First-principles data

ferroelectric o-phase (Pca21) Hf0.5Zr0.5O2 (001) layer between two grounded V-terminated VN (111) contacts, thickness: 8 cation planes, alloy: ordered, electrodes: VN (B1) strained to the film, model: abrupt single-domain, P reference: cubic fluorite
functional: PBEsol with a finer k-mesh on r²SCAN+rVV10 geometries
remark: the same calculation in r2SCAN+rVV10 missed its lab check; includes any change in the interface's bonding
change in electron Schottky barrier height on polarization reversal (P away from minus toward the electrode): -0.30 eV

wurtzite-type Ga0.67Sc0.33N(0001) capacitor with Nb-terminated NbN(111) electrodes at zero bias, single-domain film of 8 cation layers, zigzag-chain ordering of the minority cation, abrupt interfaces, rocksalt NbN coherently strained to the film
functional: LDA on r²SCAN+rVV10 geometries
remark: the same calculation in r2SCAN+rVV10 missed its lab check; the electrode is strained by up to 6.2%; includes any change in the interface's bonding
change in electron Schottky barrier height on polarization reversal (P away from minus toward the electrode): 0.17 eV

ferroelectric orthorhombic (Pca2_1) HfO2(001) sandwiched between short-circuited Si-terminated NiSi2(001) electrodes, 8 cation planes in the film, lattice mismatch taken up by straining the CaF2-type NiSi2, sharp-interface monodomain model, polarization relative to the cubic fluorite parent
functional: PBEsol with a finer k-mesh on r²SCAN+rVV10 geometries
remark: the same calculation in r2SCAN+rVV10 missed its lab check; the electrode is strained by up to 6.7%; an electrode reconstructed; includes any change in the interface's bonding
change in electron Schottky barrier height on polarization reversal (P away from minus toward the electrode): 0.23 eV

wurtzite AlN(0001) thin film sandwiched between IrAl(110) electrodes under short-circuit conditions, ferroelectric: 8 cation layers, single domain, electrodes: CsCl-type IrAl strained to the ferroelectric, interfaces: abrupt
functional: PBEsol with a finer k-mesh on r²SCAN+rVV10 geometries
remark: the same calculation in r2SCAN+rVV10 missed its lab check; the electrode is strained by up to 5.8%; sensitive to the k-mesh; includes any change in the interface's bonding
change in electron Schottky barrier height on polarization reversal (P away from minus toward the electrode): 0.05 eV

a shorted capacitor of wurtzite AlN (0001) between Ni-ended NiSi2(001) electrodes, 8 cation planes thick, fluorite-type NiSi2 strained to fit the film, abrupt single-domain model
functional: PBEsol with a finer k-mesh on r²SCAN+rVV10 geometries
remark: the same calculation in r2SCAN+rVV10 missed its lab check; an electrode reconstructed; includes any change in the interface's bonding
change in electron Schottky barrier height on polarization reversal (P away from minus toward the electrode): 0.70 eV

a shorted capacitor of wurtzite Al0.67Sc0.33N (0001) between Pt(111) electrodes, 8 cation planes thick, ordered alloy with zigzag chains of the rarer cation, fcc Pt strained to fit the film, abrupt single-domain model, with 1/3 N added for each outermost cation at its top interface, at the bottom electrode
functional: LDA on r²SCAN+rVV10 geometries
remark: the same calculation in r2SCAN+rVV10 missed its lab check; includes any change in the interface's bonding
change in electron Schottky barrier height on polarization reversal (P away from minus toward the electrode): -0.28 eV

wurtzite-type Al0.67Sc0.33N(0001) capacitor with C-terminated TaC(111) electrodes at zero bias, single-domain film of 8 cation layers, zigzag-chain ordering of the minority cation, abrupt interfaces, rocksalt TaC coherently strained to the film
functional: PBEsol with a finer k-mesh on r²SCAN+rVV10 geometries
remark: the same calculation in r2SCAN+rVV10 missed its lab check; includes any change in the interface's bonding
change in electron Schottky barrier height on polarization reversal (P away from minus toward the electrode): -0.39 eV

a shorted capacitor of wurtzite AlN (0001) between O-ended RuO2(100) electrodes, 8 cation planes thick, rutile RuO2 strained to fit the film, single domain
functional: PBEsol with a finer k-mesh on r²SCAN+rVV10 geometries
remark: the same calculation in r2SCAN+rVV10 missed its lab check; an electrode reconstructed; an interface reacted; includes any change in the interface's bonding
change in electron Schottky barrier height on polarization reversal (P away from minus toward the electrode): 1.32 eV